DFT results

With r2SCAN, we obtain for Ba₃Zn₂Al intermetallic [C2/c] a computed band gap of 0.00 eV.
Calculations on a dilute Cd impurity in iron cobalt boride FeCo₃B₄ [Pm] with r2SCAN yield a heat of solution of Cd of 3.38 eV, a heat of solution of Cd at saturation of 3.38 eV and a change of volume by one atom of Cd of 8.0 Å³.
With r2SCAN, we obtain for TiReB [P-62m] a formation energy of -0.59 eV per atom.
With PBEsol, we obtain for BaPdBi intermetallic [Pnma] a formation energy of -0.75 eV per atom.
With r2SCAN, we obtain for CdIn₄As₄S [R3m] a volume of 28.0 Å³ per atom.
Calculations on the magnesium tin oxide Mg₂SnO₄ [Pbam] with HSE06 yield a magnetic moment of 0.00 μB per atom.
With r2SCAN, we obtain for the helium interstitial in GeSi₃ [P4̄m2] a binding energy of one added He atom of -1.07 eV, a volume that one added He atom takes up of 4.3 Å³ and a change of the cell's net moment with one He atom added of 0.00 μB.
Calculations on La2SnS5 [Pbam] with PBEsol yield a bulk modulus of 82 GPa.
With r2SCAN+U, we obtain for spinel MnRh₂O₄ a shear modulus of 51 GPa and a Young's modulus of 139 GPa.
Calculations on AgTa3O8 [Ibam] with DD-r2SCANH with spin-orbit coupling yield a computed band gap of 4.08 eV.
Calculations on the scandium ruthenium aluminum silicide Sc₂Ru₅AlSi₂ [P4/mbm] with r2SCAN yield a shear modulus of 94 GPa and a Young's modulus of 243 GPa.
Calculations on a (001) slab of La₂FeSn₄ intermetallic [Amm2] with RPBE yield an adsorption energy of N by RPBE of -0.34 eV.
With r2SCAN+rVV10, we obtain for the cesium magnesium bromide Cs₄MgBr₆ [R3̄c] a bulk modulus of 16 GPa.
Calculations on Pr₃Ni₂Sn₇ intermetallic [Cmmm] with r2SCAN yield a formation energy of -0.61 eV per atom.
Calculations on CuNb3O8 [P21/c] with PBEsol yield a shear modulus of 53 GPa and a Young's modulus of 141 GPa.
Calculations on IrB₂₆N₂₇ [Cm] with r2SCAN+rVV10 yield a bulk modulus of 141 GPa.
As measured, CdS (P63mc) has a density of 4.82 g/cm³ (greenockite, hexagonal) and a cohesive energy of 132 kcal/mol. With r2SCAN, we obtain for wurtzite CdS [P63mc] a density of 4.73 g/cm³, an energy above competing phases of -417 meV/atom and a cohesive energy of 2.81 eV/atom.
When Mg2GeO4 (Pnma) is measured, the density is 4.02 g/cm³ (orthorhombic). With r2SCAN, we obtain for Mg2GeO4 [Pnma] a density of 4.04 g/cm³, an energy above competing phases of 18 meV/atom and a cohesive energy of 5.22 eV/atom.
With the study of doping limits (r2SCAN+rVV10, against HSE06's band edges), we obtain for Ag₂CdSnSe₃S [P1] a p-type doping limit above the valence-band top of 0.41 eV and a n-type doping limit below the conduction-band bottom of 0.09 eV.
With PBEsol, we obtain for CaLaCo4As4 [P4/mmm] a shear modulus of 50 GPa and a Young's modulus of 129 GPa.
Calculations on ZrTaSb [I4/mmm] with r2SCAN yield a bulk modulus of 141 GPa.
With G0W0@r2SCAN (with r2SCAN's spin-orbit coupling added), we obtain for the sodium zinc selenide Na₂Zn₂Se₃ [C2/c] a computed least direct gap by G0W0 with spin-orbit coupling of 3.14 eV and a computed excess of the least direct gap over the band gap by G0W0 with spin-orbit coupling of 0.00 eV.
Calculations on a (010) slab of α-Fe₆Ga₅ with r2SCAN yield a surface energy of 1.72 J/m².
In the lab, Co21Sn2B6 (Fm-3m) shows a saturation moment per atom of 0.514 μB (tau (Cr23C6 type), per Co atom, extrapolated to 0 K and infinite field). Calculations on the cobalt tin boride Co₂₁Sn₂B₆ [Fm3̄m] with r2SCAN yield a largest atomic moment of 2.13 μB, a magnetisation of 1.08 T, a size of the spin polarisation at Fermi level of 51 % and a lead of parallel spins over the best other order of 25 meV per magnetic atom.